formula; system; functional; remark; result
H-saturated Si(100)-2×1 (two H per dimer, one on each Si); reaction Si-H* + AlCl3 → Si-Cl* + AlHCl2 (ligand's swap with surface hydrogen), 1.18 nm² surface cell; HSE06-D3(BJ)//r2SCAN+rVV10; its k-points omit Γ, so the gap may be too wide; "calculated HOMO–LUMO gap of the thin slab before reaction (including surface states) 2.12 eV; slab HOMO energy vs. vacuum before reaction -5.50 eV; vacuum-aligned lowest empty level of the slab before the surface reaction -3.38 eV; calculated electronic gap of the thin slab model with its surface states in the TS structure 2.04 eV; calculated electronic gap of the thin slab model with its surface states following the reaction and release of any volatile product 2.10 eV; energy of the slab's highest occupied state with respect to vacuum after reaction and desorption of any gaseous byproduct -5.72 eV"
(10-10) face of beta-Si3N4 carrying 4.5 NH2 and 4.5 NH groups per square nanometer; etch step (*N)3Si(OH) + H2O(g) + H2O(g) → (*N)2Si(OH)2 + *NH + H2O(g) (H2O breaking the Si-N back bond, with a second H2O as the proton's relay), 1.32 nm² supercell; HSE06-D3(BJ)//r2SCAN+rVV10; -; "calculated HOMO–LUMO gap of the thin slab before the step, including surface states 4.79 eV; slab HOMO energy vs. vacuum before the reaction step -5.65 eV; LUMO level of the slab before the etch step (E_vac = 0) -0.87 eV; calculated thin-slab bandgap (transition state, surface states included) 4.44 eV; calculated E_LUMO − E_HOMO of the reacted thin slab (surface states counted, any gas product removed) 4.49 eV; E_HOMO − E_vac of the slab (after the step, any gaseous product desorbed) -5.35 eV"
hydroxylated m-ZrO2(-111) (4.5 bridging OH nm⁻²); reaction O-H* + AlCl3 → O-AlCl2* + HCl (first ligand exchange), 1.33 nm² surface cell; HSE06-D3(BJ)//r2SCAN+rVV10; -; "calculated HOMO–LUMO gap of the thin slab before reaction (including surface states) 5.54 eV; slab HOMO energy vs. vacuum before reaction -7.23 eV; vacuum-aligned lowest empty level of the slab before the surface reaction -1.68 eV; calculated electronic gap of the thin slab model with its surface states following the reaction and release of any volatile product 5.49 eV; energy of the slab's highest occupied state with respect to vacuum after reaction and desorption of any gaseous byproduct -7.74 eV; lowest unoccupied eigenvalue of the final-state slab (E_vac = 0, any gas-phase product removed) -2.25 eV"
germanium (100) surface in the 2×1 reconstruction with one hydrogen atom at each end of every dimer; "etch step (*Ge)Ge(OH)3 + HF(g) → *GeH + GeF(OH)3(g) (HF breaking the last Ge-Ge back bond; once the site has reacted with 2 H2O), 1.28 nm² supercell"; HSE06-D3(BJ)//r2SCAN+rVV10; "its k-points omit Γ, so the gap may be too wide; may include the relief of strain in an etched pit"; "calculated E_LUMO − E_HOMO of the reacted thin slab (surface states counted, any gas product removed) 1.88 eV; E_HOMO − E_vac of the slab (after the step, any gaseous product desorbed) -5.14 eV; lowest unoccupied eigenvalue of the reacted slab, referenced to the vacuum level, with no gas-phase products present -3.26 eV"
α-cristobalite SiO2(101) slab terminated by 4.9 single Si–OH groups per nm² of surface; "etch step (*O)3SiF + HF(g) + H2O(g) → (*O)2SiF2 + *OH + H2O(g) (HF breaking the Si-O back bond, with H2O as the proton's relay; biaxially strained by -4%), 1.50 nm² supercell"; HSE06-D3(BJ)//r2SCAN+rVV10; -; "calculated HOMO–LUMO gap of the thin slab before the step, including surface states 7.91 eV; slab HOMO energy vs. vacuum before the reaction step -9.23 eV; LUMO level of the slab before the etch step (E_vac = 0) -1.33 eV; calculated E_LUMO − E_HOMO of the reacted thin slab (surface states counted, any gas product removed) 7.99 eV; E_HOMO − E_vac of the slab (after the step, any gaseous product desorbed) -9.43 eV; lowest unoccupied eigenvalue of the reacted slab, referenced to the vacuum level, with no gas-phase products present -1.44 eV"
Al2O3(1-102) (α phase, clean surface); "etch step *Al + *OH + HF(g) → *Al-F + H2O(g) (HF turning OH into H2O; once the site has reacted with 1 HF), 1.22 nm² supercell"; r2SCAN+rVV10; -; "calculated HOMO–LUMO gap of the thin slab before the step, including surface states 4.72 eV; calculated thin-slab bandgap (transition state, surface states included) 4.70 eV; calculated E_LUMO − E_HOMO of the reacted thin slab (surface states counted, any gas product removed) 3.98 eV"
otherwise Cl-covered Si(001)-2×1; reaction F* + H* → HF(g) (recombinative desorption) at the two atoms of one dimer (Si-F and Ge-H), 2.36 nm² cell; HSE06-D3(BJ)//r2SCAN+rVV10; its k-points omit Γ, so the gap may be too wide; "calculated HOMO–LUMO gap of the thin slab before reaction (including surface states) 2.29 eV; slab HOMO energy vs. vacuum before reaction -6.65 eV; vacuum-aligned lowest empty level of the slab before the surface reaction -4.36 eV; calculated electronic gap of the thin slab model with its surface states in the TS structure 2.17 eV; calculated electronic gap of the thin slab model with its surface states following the reaction and release of any volatile product 1.63 eV; energy of the slab's highest occupied state with respect to vacuum after reaction and desorption of any gaseous byproduct -6.45 eV"
hydroxylated monoclinic HfO2(-111), with 2.3 terminal OH and 2.3 bridging OH per nm²; "reaction O-BCl2* + H2O → O-BCl(OH)* + HCl (co-reactant's ligand exchange; following O-H* + BCl3 → O-BCl2* + HCl; the grafted B is bonded to two O of the surface), 1.31 nm² cell"; HSE06-D3(BJ)//r2SCAN+rVV10; the reference surface relaxed to a lower form; "calculated HOMO–LUMO gap of the thin slab before reaction (including surface states) 5.95 eV; slab HOMO energy vs. vacuum before reaction -8.05 eV; vacuum-aligned lowest empty level of the slab before the surface reaction -2.10 eV"
clean (11-20)-oriented AlN surface; "reaction Ga(C2H5)3(g) → Ga(C2H5)2* + C2H5* (dissociative adsorption; Ga(C2H5)2 goes to the N atom and C2H5 to the Al atom) at two bonded surface atoms (bare Al and bare N), 1.07 nm² surface cell"; HSE06-D3(BJ)//r2SCAN+rVV10; its k-points omit Γ, so the gap may be too wide; "calculated HOMO–LUMO gap of the thin slab before reaction (including surface states) 4.75 eV; slab HOMO energy vs. vacuum before reaction -6.55 eV; vacuum-aligned lowest empty level of the slab before the surface reaction -1.80 eV; calculated electronic gap of the thin slab model with its surface states in the TS structure 4.45 eV; calculated gap between the highest occupied and lowest unoccupied levels of the thin slab bearing the adsorbed products (surface states included) 4.06 eV"